GGA-PBE predicts that Pb substituting for Sc in ScInN2 (R-3m) (1 in 7) (remark: doubtful: it includes the strain energy of another functional's geometry) has a substitution energy of 7.0 eV.